Calculated properties

We ran PBEsol on TaW5Mo2 (Pm) and found that its density of states within about 0.2 eV of the Fermi energy is 0.450 states/eV per atom.